At the PBEsol level, Zn,Mo-codoped polar orthorhombic ZrO$_2$ (Pca2₁) with 6.25% Zn and 6.25% Mo on the cation sites (at zero stress, single quasirandom Zr$_{28}$Zn$_2$Mo$_2$O$_{64}$ supercell without domain walls, tensor axes: 1 long axis, 3 along P (P = 0 in fluorite)) (remark: not checked against measurements) shows an elastic stiffness C$_{44}$ of 72 GPa, an elastic stiffness C$_{55}$ of 69 GPa and an elastic stiffness C$_{66}$ of 94 GPa.

At the r2SCAN+rVV10 level, vacancy-compensated Sr-doped Pca2₁ Hf$_{0.25}$Zr$_{0.75}$O$_2$, Sr on 6.25% of cation sites and vacancies on 3.12% of O sites (at zero stress, single quasirandom Zr$_{23}$Hf$_7$Sr$_2$O$_{62}$ supercell without domain walls, tensor axes: 1 long axis, 3 along P (P = 0 in fluorite)) (remark: not checked against measurements) shows an elastic stiffness C$_{44}$ of 84 GPa, an elastic stiffness C$_{55}$ of 75 GPa and an elastic stiffness C$_{66}$ of 102 GPa.

At the r2SCAN+rVV10 level, Sr,Nb-codoped polar orthorhombic ZrO$_2$ (Pca2₁) with 6.25% Sr and 12.5% Nb on the cation sites (at zero stress, single quasirandom Zr$_{26}$Nb$_4$Sr$_2$O$_{64}$ supercell without domain walls, tensor axes: 1 long axis, 3 along P (P = 0 in fluorite)) (remark: not checked against measurements) shows an elastic stiffness C$_{44}$ of 75 GPa, an elastic stiffness C$_{55}$ of 69 GPa and an elastic stiffness C$_{66}$ of 101 GPa.

According to r2SCAN+rVV10, polar orthorhombic (Pca21) HfO2 with La on 6.25% of the cation sites and compensating vacancies on 1.56% of the O sites ((111) film at +3% biaxial strain, one quasi-random Hf30La2O63 cell, single domain, axis 1 the long one and 3 along the polarization as counted from fluorite) (remark: not checked against measurements) has an elastic stiffness C$_{44}$ of 75 GPa, an elastic stiffness C$_{55}$ of 31 GPa and an elastic stiffness C$_{66}$ of 78 GPa.